DFT results

formula & symmetry & functional & maximum phonon frequency at Γ (simulation cell) [cm⁻¹] \\
\hline
MnWB4 & No. 71 & MACE-MPA-0 (machine-learned potential) & 888.7 \\